| crystal | symmetry | case | method | remark | result |
|---|---|---|---|---|---|
| zinc-blende Ge0.5Si0.5 | - | iridium-on-silicon substitution, modeled as ordered, q = +1 defects at 1E20/cm³, no phonon scattering by electrons or holes | r2SCAN + T-matrix and Boltzmann transport | this method missed its lab check on dopants that give free carriers; the real, disordered material conducts heat much less well | mean phonon-defect scattering rate (0.5 THz) 0.061 ns⁻¹; mean phonon-defect scattering rate (1 THz) 1.3 ns⁻¹; mean phonon-defect scattering rate (1.5 THz) 16 ns⁻¹; mean phonon-defect scattering rate (2 THz) 240 ns⁻¹; mean phonon-defect scattering rate (3 THz) 60 ns⁻¹; mean phonon-defect scattering rate (4 THz) 58 ns⁻¹ |
| gallium arsenide | - | titanium-on-gallium substitution, defect conc. 1E20/cm3, q = -1, 2 unpaired e⁻, excl. free-carrier scattering | HSE06 (partly with r2SCAN force constants) + T-matrix and Boltzmann transport | the same calculation in r2SCAN missed its lab check on dopants that give free carriers; the defect's scattering is probably a little low; leaves out scattering by the defect's spin or reorientation; from a small supercell, whose images affect the defect strongly | mean phonon-defect scattering rate (0.5 THz) 0.046 ns⁻¹; mean phonon-defect scattering rate (1 THz) 0.90 ns⁻¹; mean phonon-defect scattering rate (1.5 THz) 7.7 ns⁻¹; mean phonon-defect scattering rate (2 THz) 47 ns⁻¹; mean phonon-defect scattering rate (3 THz) 26 ns⁻¹; mean phonon-defect scattering rate (4 THz) 3.1 ns⁻¹ |
| rhombohedral indium gallium zinc oxide | R3m | arsenic-on-indium substitution, modeled as ordered, q = +2 defects at 1E20/cm³, no phonon scattering by electrons or holes | HSE06 (partly with r2SCAN force constants) + T-matrix and Boltzmann transport | the same calculation in r2SCAN missed its lab check on dopants that give free carriers; the defect's scattering is probably a little low; the real, disordered material conducts heat much less well | mean phonon-defect scattering rate (0.5 THz) 0.028 ns⁻¹; mean phonon-defect scattering rate (1 THz) 0.43 ns⁻¹; mean phonon-defect scattering rate (1.5 THz) 2.1 ns⁻¹; mean phonon-defect scattering rate (2 THz) 6.5 ns⁻¹ |
| ZnTe | F-43m | Si on Zn's site, neutral, Si relaxed off the site, like an interstitial beside a vacancy, 1e20 defects/cm³ | PBEsol (partly with r2SCAN force constants) + T-matrix and Boltzmann transport | the same calculation in r2SCAN missed its lab check | mean phonon-defect scattering rate (0.5 THz) 0.21 ns⁻¹; mean phonon-defect scattering rate (1 THz) 8.8 ns⁻¹; mean phonon-defect scattering rate (1.5 THz) 57 ns⁻¹; mean phonon-defect scattering rate (2 THz) 67 ns⁻¹ |
| magnesium oxide | - | lead-on-magnesium substitution, 1E20 defects/cc, defect charge +2, free-carrier scattering off | PBEsol (partly with r2SCAN force constants) + T-matrix and Boltzmann transport | the same calculation in r2SCAN missed its lab check on dopants that give free carriers; the defect's scattering is probably a little low | mean phonon-defect scattering rate (2 THz) 10 ns⁻¹; mean phonon-defect scattering rate (3 THz) 200 ns⁻¹; mean phonon-defect scattering rate (4 THz) 370 ns⁻¹; mean phonon-defect scattering rate (6 THz) 87 ns⁻¹; mean phonon-defect scattering rate (8 THz) 94 ns⁻¹; mean phonon-defect scattering rate (12 THz) 220 ns⁻¹ |
| aluminum arsenide | - | boron-on-arsenic substitution, neutral defect with 2 unpaired electrons, concentration 1 × 10²⁰ cm⁻³ | PBEsol (partly with r2SCAN force constants) + T-matrix and Boltzmann transport | the same calculation in r2SCAN missed its lab check; leaves out scattering by the defect's spin or reorientation; rough, as its electronic state depends on the k-points; sensitive to a small gap between the defect's levels | mean phonon-defect scattering rate (0.5 THz) 0.14 ns⁻¹; mean phonon-defect scattering rate (1 THz) 3.3 ns⁻¹; mean phonon-defect scattering rate (1.5 THz) 32 ns⁻¹; mean phonon-defect scattering rate (2 THz) 80 ns⁻¹; mean phonon-defect scattering rate (3 THz) 120 ns⁻¹; mean phonon-defect scattering rate (4 THz) 110 ns⁻¹ |
| monoclinic gallium oxide | - | palladium-on-gallium substitution, octahedral Ga site, +1 charge state, free-carrier scattering neglected, defect concentration 1×10²⁰ cm⁻³ | PBEsol (partly with r2SCAN force constants) + T-matrix and Boltzmann transport | the same calculation in r2SCAN missed its lab check on dopants that give free carriers; the defect's scattering is probably a little low | mean phonon-defect scattering rate (1.5 THz) 0.92 ns⁻¹; mean phonon-defect scattering rate (2 THz) 3.6 ns⁻¹; mean phonon-defect scattering rate (3 THz) 12 ns⁻¹; mean phonon-defect scattering rate (4 THz) 29 ns⁻¹; mean phonon-defect scattering rate (6 THz) 42 ns⁻¹ |
| 4H-silicon carbide | - | hydrogen-on-carbon substitution, 4H structure, H off-center at the quasicubic C site, 1×10²⁰ defects per cm³ in the -1 charge state, ignoring scattering by free carriers | PBEsol (partly with r2SCAN force constants) + T-matrix and Boltzmann transport | the same calculation in r2SCAN missed its lab check on dopants that give free carriers; the defect's scattering is probably a little low; from a small supercell, whose images affect the defect strongly; rough, as a distortion around the defect is nearly unstable | mean phonon-defect scattering rate (2 THz) 11 ns⁻¹; mean phonon-defect scattering rate (3 THz) 270 ns⁻¹; mean phonon-defect scattering rate (4 THz) 220 ns⁻¹; mean phonon-defect scattering rate (6 THz) 130 ns⁻¹; mean phonon-defect scattering rate (8 THz) 130 ns⁻¹; mean phonon-defect scattering rate (12 THz) 140 ns⁻¹ |